{"compound": "amorphous Ta2O5 with 4.7 OH per nm²", "system": "N atom (in C9H24N3Zr; bonded to 2 C and Zr; N-C 1.45 to 1.46 Å, N-Zr 2.07 Å) of the adsorbed product of the step O-H* + Zr(NEtMe)4 → O-Zr(NEtMe)3* + HNEtMe, coverage 0.79 per nm²", "method": "r2SCAN ΔSCF on r2SCAN+rVV10 geometries", "remark": "its lab check passed, but had no case like this; one small patch, and a learned potential made the glass; the surface is metastable, as it has a lower form; the product may have lower forms", "core-level N 1s binding energy (from the vacuum level of the adsorbate-free surface, calibrated to one measured line) [eV]": 401.97}
{"compound": "BH₃* + F* → BH₂* + HF* over Mo(321) at an F precoverage of 10.8 per nm²", "system": "lateral cell area: 1.11 nm²", "method": "rev-vdW-DF2", "remark": "this method missed its lab check on clean surfaces' barriers", "reverse activation barrier from the separately adsorbed products [eV]": 0.54}
{"compound": "amorphous In-Zn oxide (In:Zn = 1:2)", "system": "O atom (bonded to 1 In and 2 Zn at 1.90 to 2.09 Å), defect-free, quenched sample 4", "method": "LAK on r2SCAN geometries", "remark": "such values missed their lab check; a learned potential made the glass", "quadrupole coupling C_Q of ¹⁷O [MHz]": 4.24}
{"compound": "SnSSe stacked AbC BaC on a ZrSe₂ layer, its S side down and Se side up (S-Sn-Se)", "system": "stacking notation starts at the bottom, capitals mark anions, common in-plane lattice imposed on the layers", "method": "rev-vdW-DF2 with spin-orbit coupling", "remark": "not checked against measurements; rough, as the gap is nearly or fully closed", "valence band maximum relative to the vacuum above (at Γ) [eV]": -5.406, "share of the valence band maximum on layer 1 from the bottom [%]": 100, "share of the valence band maximum on layer 2 from the bottom [%]": 0.00, "conduction band minimum relative to the vacuum above (at M) [eV]": -5.361, "share of the conduction band minimum on layer 1 from the bottom [%]": 33, "share of the conduction band minimum on layer 2 from the bottom [%]": 67}
{"compound": "AlRh", "space_group": "Pm3̄m, cubic", "system": "Na diffusion via vacancies, substitutional on the Al site, paired with V_Al", "method": "optB86b-vdW on r2SCAN geometries", "remark": "the same calculation in r2SCAN missed its lab check; an upper bound", "activation energy of diffusion at a fixed vacancy concentration [eV]": 2.12}
{"compound": "wurtzite InN", "system": "Ba-for-In substitution (BaIn)", "method": "DD-RSH-CAM", "remark": "a further charge may be stable; this method missed its lab check", "only stable charge [e]": 0.00}
{"compound": "single Hf adatom on the Pd(111) surface", "method": "r2SCAN+rVV10", "remark": "this method missed its lab check on barriers; the slab's magnetism may be an artefact", "hopping diffusion barrier in the easiest direction [eV]": 0.104}
{"compound": "(110) surface of diamond covered with hydrogen except at the reaction site", "system": "reaction C2H2(g) → C2H2* (addition to dangling bonds; one C atom bonds to each site) at two top atoms that face each other across a trough (bare C and bare C), lateral cell area of 1.07 nm²", "method": "transition-state theory on rev-vdW-DF2//r2SCAN+rVV10", "remark": "r2SCAN+rVV10 missed its lab check on barriers", "log10 of the rate of crossing the barrier in s⁻¹ (from the gas at 1 Torr, per free site, 700 °C)": 1.9, "log10 of the rate of crossing the barrier in s⁻¹ (from the gas at 1 Torr, per free site, 900 °C)": 2.2, "log10 of the rate of crossing the barrier in s⁻¹ (from the gas at 1 Torr, per free site, 1100 °C)": 2.5}